Relaxed structures from a DFT study of As on P's site at the P core of the 30° Shockley partial in InP (F-43m)

They can include metastable forms and reference structures, such as a clean host or a free molecule. Learned potentials proposed many of the starting structures, and made any amorphous part.

The defect in the dipole's cell (AsIn288P287), relaxed in r2SCAN:
576
Lattice="22.3452 -20.4671 0.9988 21.172 20.4671 -0.9253 0 0 16.707" pbc="T T T"
P 13.011 9.784 -0.403
In 27.549 7.246 -0.25
P 27.525 9.794 -0.252
In 15.436 10.622 -0.275
In 29.92 10.678 -0.34
P 15.466 13.19 -0.253
P 17.898 6.386 -0.226
P 25.151 6.381 -0.187
In 20.312 7.228 -0.188
P 20.291 9.785 -0.207
In 22.704 10.638 -0.2
P 22.712 13.192 -0.164
In 17.894 14.035 -0.172
In 25.123 14.056 -0.2
P 22.816 2.969 -0.101
In 25.212 3.829 -0.126
P 17.958 16.597 -0.079
P 25.159 16.606 -0.115
In 20.39 17.464 -0.052
In 22.95 0.417 0.038
P 13.355 -0.43 0.071
In 13.471 -2.976 0.24
In 28.002 -2.999 0.245
P 30.528 -7.244 0.397
In 11.148 -6.4 0.434
P 11.107 -3.873 0.417
P 32.966 -3.76 0.375
In 32.945 -6.357 0.489
P 8.745 -7.255 0.621
In 6.393 -2.97 0.748
In 35.416 -3.025 0.809
P 6.503 -0.424 0.955
In 4.149 0.438 0.974
P 42.919 -0.444 1.129
P 35.718 -0.459 1.182
In 40.543 0.431 1.18
P 4.421 2.99 1.253
In 6.889 3.79 1.347
P 6.931 6.365 1.443
In 35.995 3.938 1.47
P 35.985 6.467 1.538
In 33.556 0.678 1.584
In 9.368 7.182 1.619
P 11.883 2.917 1.74
P 33.572 3.159 1.696
In 31.15 7.306 1.713
P 31.137 9.844 1.734
In 11.796 10.649 1.668
P 9.791 -0.561 1.761
In 14.282 3.808 1.847
P 14.246 6.376 1.766
P 28.766 6.409 1.837
P 16.658 9.784 1.823
In 26.313 10.642 1.842
In 28.797 3.862 1.88
P 21.527 6.376 1.907
In 16.665 7.22 1.851
In 23.932 7.23 1.898
P 23.908 9.783 1.886
In 19.078 10.629 1.88
P 19.1 13.19 1.916
P 26.309 13.189 1.879
In 21.519 14.047 1.934
P 19.182 2.975 1.955
P 26.425 2.971 1.969
In 21.588 3.821 1.974
P 21.579 16.605 2.026
In 24.001 17.477 1.997
P 16.904 -0.421 2.134
P 24.197 -0.443 2.123
P 31.393 -0.435 2.096
In 12.06 0.368 2.149
In 19.308 0.422 2.112
In 26.588 0.421 2.102
P 19.531 -17.478 2.288
In 21.95 -16.617 2.252
P 22.013 -14.058 2.335
P 19.59 -7.231 2.344
In 22.001 -6.391 2.336
P 21.937 -3.836 2.258
In 17.064 -2.972 2.27
In 24.346 -2.997 2.275
In 17.227 -13.169 2.382
In 24.436 -13.212 2.35
P 24.453 -10.65 2.375
P 17.211 -10.624 2.41
In 19.622 -9.783 2.368
In 26.878 -9.819 2.426
P 26.868 -7.251 2.39
In 14.735 -6.367 2.416
P 14.666 -3.818 2.352
P 29.254 -3.835 2.368
In 31.681 -2.997 2.426
In 12.366 -9.757 2.534
P 12.33 -7.209 2.547
In 29.289 -6.408 2.467
In 9.914 -2.94 2.518
P 31.729 -10.699 2.568
P 34.161 -7.233 2.607
In 7.539 -6.412 2.722
In 36.596 -6.422 2.825
P 7.552 -3.882 2.807
P 36.646 -3.847 2.91
In 39.097 -3.016 3.009
P 2.998 -0.43 3.092
In 7.883 0.397 3.052
P 39.288 -0.452 3.236
In 0.611 0.43 3.156
In 36.938 0.479 3.302
P 8.11 2.945 3.461
P 37.108 3.017 3.551
In 34.782 7.297 3.641
P 10.585 6.308 3.739
In 10.572 3.715 3.758
In 32.325 3.957 3.802
P 32.366 6.482 3.793
In 13 7.198 3.836
P 13.009 9.78 3.777
In 29.926 10.676 3.833
In 27.546 7.254 3.927
P 27.526 9.801 3.923
In 15.432 10.627 3.901
P 15.459 13.199 3.925
P 15.528 2.967 3.968
P 29.993 3.007 3.984
In 17.945 3.813 4.028
In 25.206 3.832 4.047
P 17.89 6.373 3.952
P 25.151 6.383 3.986
In 20.306 7.221 3.99
P 20.29 9.779 3.971
In 22.703 10.635 3.978
P 22.717 13.192 4.015
In 17.889 14.037 4.003
In 25.13 14.056 3.982
P 22.815 2.968 4.068
P 17.947 16.601 4.096
P 25.178 16.612 4.073
In 20.38 17.464 4.12
P 27.79 -0.455 4.215
P 20.573 -0.438 4.184
In 15.649 0.415 4.213
In 22.963 0.416 4.186
In 30.142 0.473 4.158
P 23.137 -17.477 4.336
In 25.571 -16.626 4.345
P 18.307 -3.835 4.346
In 20.707 -2.989 4.331
P 13.229 -0.43 4.332
In 18.359 -16.603 4.386
P 25.635 -14.064 4.442
In 20.817 -13.2 4.428
P 23.218 -7.243 4.431
In 18.371 -6.386 4.428
P 25.58 -3.849 4.381
In 13.456 -2.973 4.45
In 27.995 -3.009 4.432
P 18.399 -14.05 4.462
In 28.067 -13.232 4.517
P 28.092 -10.662 4.529
P 20.823 -10.643 4.454
In 16.001 -9.782 4.503
In 23.24 -9.801 4.459
P 15.968 -7.236 4.482
In 25.637 -6.411 4.467
P 13.594 -10.634 4.585
In 30.519 -9.825 4.638
P 30.525 -7.243 4.579
In 11.116 -6.341 4.648
P 32.967 -3.772 4.576
In 32.946 -6.37 4.674
P 11.049 -3.775 4.67
P 8.736 -7.251 4.801
In 6.427 -3.001 4.933
In 35.415 -3.012 4.999
P 6.656 -0.445 5.142
In 4.251 0.426 5.179
P 42.875 -0.44 5.283
In 40.491 0.434 5.344
P 35.681 -0.441 5.364
P 4.434 2.985 5.436
In 6.881 3.818 5.527
P 6.929 6.383 5.62
In 35.983 3.932 5.669
P 35.978 6.462 5.72
In 9.367 7.188 5.8
In 11.796 10.649 5.847
In 33.526 0.68 5.886
P 11.836 2.879 5.931
P 33.557 3.163 5.89
P 14.231 6.35 5.947
In 31.141 7.303 5.894
P 31.135 9.837 5.906
In 14.265 3.778 6.032
P 28.757 6.407 6.011
In 16.654 7.207 6.027
P 16.651 9.774 5.996
In 26.313 10.634 6.022
P 19.196 2.974 6.126
P 26.409 2.968 6.141
In 21.601 3.822 6.15
In 28.779 3.864 6.076
P 21.531 6.376 6.082
In 23.937 7.227 6.076
P 23.907 9.779 6.063
In 19.072 10.623 6.055
P 19.096 13.185 6.087
P 26.304 13.181 6.064
In 21.515 14.044 6.108
P 21.57 16.602 6.195
In 23.989 17.477 6.174
P 24.164 -0.451 6.289
P 16.984 -0.439 6.252
P 31.357 -0.45 6.281
In 19.369 0.422 6.258
In 26.544 0.417 6.275
In 21.941 -16.618 6.43
P 21.93 -3.841 6.431
In 17.1 -2.988 6.431
P 19.517 -17.479 6.468
P 22.005 -14.06 6.512
In 24.429 -13.212 6.529
In 19.618 -9.787 6.543
P 19.586 -7.235 6.518
In 21.996 -6.396 6.511
P 14.715 -3.861 6.497
In 24.338 -3.003 6.451
In 12.098 0.377 6.524
In 17.22 -13.174 6.562
P 24.448 -10.651 6.553
P 17.206 -10.629 6.586
In 26.873 -9.821 6.611
P 26.862 -7.254 6.571
In 14.76 -6.407 6.578
P 29.243 -3.839 6.553
In 31.671 -3.009 6.626
P 31.729 -10.696 6.747
In 12.381 -9.818 6.682
P 12.366 -7.282 6.667
In 29.282 -6.412 6.651
P 34.161 -7.235 6.79
In 7.536 -6.437 6.915
In 9.935 -3.101 6.9
In 36.591 -6.407 7.006
P 7.529 -3.9 7.024
P 36.632 -3.833 7.102
In 39.083 -3.008 7.185
P 2.981 -0.429 7.235
In 0.595 0.432 7.292
P 39.255 -0.445 7.408
In 7.663 0.419 7.352
In 36.889 0.466 7.539
P 8.089 2.95 7.633
P 37.092 3.013 7.746
P 9.944 -0.639 7.756
In 34.773 7.285 7.832
P 10.577 6.304 7.917
In 10.567 3.713 7.965
In 32.318 3.956 8.012
P 32.352 6.484 7.967
In 12.995 7.195 8.016
P 13.006 9.776 7.954
In 29.917 10.652 8.013
P 15.562 2.969 8.139
P 17.9 6.384 8.126
In 27.547 7.238 8.114
P 20.29 9.782 8.147
P 27.52 9.784 8.103
In 15.431 10.622 8.074
P 15.46 13.192 8.093
P 22.82 2.966 8.249
P 29.98 3 8.155
In 17.97 3.829 8.198
In 25.214 3.824 8.236
P 25.15 6.376 8.165
In 20.315 7.226 8.166
In 22.703 10.633 8.156
P 22.706 13.188 8.193
In 17.888 14.034 8.174
In 25.117 14.046 8.165
In 30.091 0.46 8.326
P 17.948 16.596 8.261
P 25.141 16.596 8.253
In 20.376 17.465 8.291
P 13.533 -0.492 8.446
P 27.736 -0.457 8.374
P 20.575 -0.435 8.368
In 15.865 0.431 8.357
In 22.967 0.414 8.373
P 23.133 -17.478 8.51
In 25.568 -16.627 8.526
P 18.315 -3.838 8.527
In 20.713 -2.987 8.51
In 18.336 -16.606 8.568
P 18.391 -14.051 8.642
P 25.632 -14.065 8.616
In 20.807 -13.202 8.606
P 20.816 -10.645 8.632
In 23.233 -9.804 8.637
P 23.21 -7.246 8.609
In 18.374 -6.39 8.606
In 25.628 -6.413 8.647
P 25.566 -3.853 8.558
In 13.552 -3.044 8.613
In 27.977 -3.004 8.613
In 28.068 -13.243 8.709
P 28.091 -10.671 8.712
In 15.997 -9.792 8.685
P 15.972 -7.246 8.664
P 13.591 -10.645 8.767
In 30.517 -9.826 8.818
P 30.524 -7.245 8.758
In 11.186 -6.565 8.808
P 11.232 -4.06 8.825
P 32.974 -3.768 8.759
In 32.944 -6.359 8.854
P 8.746 -7.281 8.981
In 6.369 -2.989 9.134
In 35.416 -2.938 9.192
P 6.442 -0.445 9.391
P 42.888 -0.44 9.434
In 4.099 0.442 9.388
In 40.511 0.432 9.488
P 35.581 -0.388 9.572
P 4.413 2.989 9.623
In 6.884 3.777 9.735
P 6.929 6.352 9.809
In 35.924 3.903 9.865
P 35.973 6.444 9.906
P 9.999 -0.658 10.01
In 9.364 7.18 9.984
In 11.793 10.65 10.024
P 11.902 2.901 10.087
P 33.519 3.13 10.052
P 14.249 6.372 10.12
In 31.138 7.303 10.073
P 31.137 9.835 10.087
In 14.306 3.807 10.201
P 28.762 6.389 10.194
In 16.668 7.221 10.204
P 16.655 9.783 10.172
P 23.913 9.784 10.24
In 19.075 10.628 10.233
In 26.32 10.643 10.2
P 26.32 13.191 10.236
P 19.204 2.979 10.304
P 26.426 2.966 10.329
In 21.607 3.827 10.328
In 28.811 3.838 10.277
P 21.537 6.381 10.26
In 23.943 7.232 10.255
P 19.09 13.187 10.265
In 21.507 14.043 10.287
P 31.255 -0.464 10.386
P 21.549 16.598 10.374
In 23.964 17.47 10.357
P 17.025 -0.434 10.472
P 24.17 -0.448 10.481
In 12.276 0.376 10.473
In 19.401 0.429 10.462
In 26.556 0.414 10.467
P 19.514 -17.481 10.638
In 21.933 -16.617 10.603
P 21.927 -3.839 10.613
In 17.125 -2.986 10.62
In 24.335 -3.001 10.632
P 22.002 -14.059 10.687
In 17.208 -13.181 10.744
In 24.425 -13.215 10.705
P 24.443 -10.655 10.73
In 19.613 -9.788 10.723
P 26.853 -7.262 10.748
P 19.584 -7.236 10.701
In 21.994 -6.394 10.691
P 14.747 -3.867 10.707
P 29.224 -3.855 10.727
In 33.492 0.665 10.685
P 17.203 -10.633 10.769
In 26.868 -9.827 10.79
In 14.773 -6.413 10.766
In 29.272 -6.419 10.826
In 10.001 -3.116 10.845
In 31.636 -2.974 10.773
P 31.727 -10.702 10.924
In 12.394 -9.85 10.889
P 12.396 -7.325 10.895
P 34.162 -7.234 10.965
In 7.553 -6.41 11.088
In 36.595 -6.413 11.172
P 7.575 -3.87 11.174
P 36.654 -3.846 11.256
In 39.103 -3.014 11.358
P 2.889 -0.44 11.437
In 7.902 0.316 11.446
In 0.529 0.439 11.486
P 39.343 -0.461 11.57
In 36.965 0.383 11.65
P 8.162 2.881 11.802
P 37.095 2.961 11.906
In 34.779 7.288 12.013
In 10.616 3.699 12.135
P 10.591 6.296 12.086
P 13.009 9.779 12.129
In 32.378 3.998 12.175
P 32.352 6.519 12.156
In 13.002 7.2 12.19
In 29.926 10.669 12.189
P 15.561 2.976 12.318
P 30.042 2.969 12.342
P 17.902 6.385 12.303
P 25.156 6.38 12.344
In 20.316 7.228 12.342
In 27.554 7.246 12.286
P 20.292 9.785 12.323
P 27.528 9.793 12.279
In 15.433 10.625 12.251
In 22.705 10.637 12.331
P 15.459 13.192 12.268
In 25.123 14.055 12.335
P 22.823 2.97 12.43
In 17.969 3.827 12.376
In 25.217 3.827 12.411
P 22.712 13.191 12.366
In 17.885 14.034 12.356
P 17.943 16.594 12.449
P 25.161 16.603 12.415
In 15.781 0.426 12.524
In 30.124 0.395 12.519
In 20.369 17.463 12.476
P 13.417 -0.452 12.596
P 27.744 -0.458 12.582
P 20.59 -0.432 12.572
In 22.979 0.419 12.567
P 23.121 -17.474 12.686
In 18.319 -16.618 12.737
In 25.557 -16.62 12.71
P 25.562 -3.854 12.739
P 18.322 -3.833 12.722
In 20.719 -2.984 12.698
P 18.391 -14.06 12.818
P 25.63 -14.06 12.795
In 20.805 -13.204 12.782
P 20.814 -10.646 12.811
In 23.231 -9.803 12.814
P 23.208 -7.245 12.789
In 18.378 -6.385 12.792
In 25.626 -6.413 12.824
In 13.51 -3.004 12.77
In 27.974 -3.006 12.787
In 28.071 -13.249 12.889
P 28.095 -10.675 12.887
In 16.004 -9.784 12.869
P 15.978 -7.239 12.859
P 30.531 -7.241 12.929
P 32.985 -3.742 12.909
P 13.605 -10.645 12.973
In 30.519 -9.823 12.993
In 11.17 -6.449 12.962
In 32.947 -6.337 13.021
P 11.153 -3.923 12.951
P 8.754 -7.262 13.154
In 6.394 -2.957 13.289
In 35.453 -2.988 13.353
P 6.503 -0.421 13.487
In 4.145 0.425 13.506
In 33.597 0.658 13.494
P 42.871 -0.444 13.644
In 40.5 0.43 13.694
P 35.836 -0.478 13.788
P 4.426 2.978 13.785
In 6.911 3.73 13.889
In 35.962 3.916 14.007
P 6.94 6.322 13.971
As 9.785 -0.561 14.077
P 35.988 6.455 14.083
In 9.367 7.171 14.15
P 33.579 3.105 14.228
In 11.792 10.65 14.197
P 11.905 2.918 14.275
P 14.253 6.38 14.296
In 31.141 7.317 14.258
P 16.658 9.788 14.349
P 31.136 9.849 14.27
In 14.301 3.814 14.38
In 28.816 3.843 14.403
P 21.534 6.38 14.437
P 28.766 6.396 14.369
In 16.67 7.226 14.379
In 23.94 7.231 14.429
P 23.911 9.783 14.416
In 19.078 10.63 14.409
In 26.317 10.641 14.374
P 19.096 13.19 14.442
P 26.313 13.187 14.409
P 19.197 2.98 14.485
P 26.431 2.97 14.505
In 21.6 3.825 14.505
In 21.514 14.046 14.461
P 21.565 16.602 14.549
In 23.984 17.477 14.52
P 16.971 -0.425 14.642
P 31.495 -0.38 14.599
In 19.359 0.428 14.638
P 24.175 -0.444 14.678
In 12.118 0.364 14.659
In 26.561 0.419 14.658
P 19.512 -17.48 14.81
In 21.93 -16.614 14.78
P 21.93 -3.836 14.802
In 17.094 -2.976 14.796
In 24.339 -2.997 14.814
P 22.005 -14.056 14.864
In 17.221 -13.172 14.917
In 24.427 -13.207 14.882
P 24.45 -10.646 14.904
In 19.618 -9.782 14.904
P 19.585 -7.23 14.887
P 26.868 -7.249 14.921
In 14.755 -6.383 14.942
In 21.996 -6.391 14.873
P 14.707 -3.836 14.874
P 29.26 -3.828 14.892
In 31.673 -2.923 14.928
P 17.209 -10.625 14.954
In 26.876 -9.816 14.961
In 29.289 -6.399 14.995
In 9.933 -2.981 15.034
P 31.728 -10.708 15.096
In 12.38 -9.796 15.059
P 12.365 -7.262 15.057
P 34.16 -7.233 15.134
In 7.543 -6.409 15.257
P 7.55 -3.879 15.343
In 36.599 -6.432 15.357
P 36.659 -3.866 15.445
In 39.101 -3.012 15.546
P 2.936 -0.432 15.591
In 7.929 0.33 15.672
In 0.567 0.436 15.662
P 39.346 -0.458 15.795
In 36.995 0.463 15.848
P 8.139 2.908 16.006
P 37.12 3.008 16.079
In 34.776 7.313 16.175
In 10.592 3.713 16.302
In 32.36 3.948 16.289
P 10.59 6.309 16.264
P 32.367 6.481 16.324
In 13.002 7.204 16.364
P 15.55 2.979 16.497
P 30.018 3.007 16.512
In 30.191 0.463 16.627
In 17.957 3.827 16.554
P 27.821 -0.443 16.743
In 15.727 0.425 16.705
P 20.552 -0.43 16.752
P 23.13 -17.474 16.857
In 18.357 -16.604 16.917
In 25.568 -16.622 16.869
P 18.296 -3.824 16.9
P 25.586 -3.843 16.913
In 20.699 -2.982 16.875
P 25.635 -14.061 16.966
P 18.405 -14.05 16.993
In 28.076 -13.251 17.042
In 20.818 -13.198 16.96
P 20.826 -10.641 16.987
In 15.994 -9.769 17.043
In 23.242 -9.798 16.991
P 15.958 -7.221 17.035
P 23.222 -7.24 16.964
In 18.364 -6.377 16.97
In 25.64 -6.404 16.996
P 28.096 -10.675 17.055
P 13.585 -10.612 17.146
In 30.52 -9.827 17.165
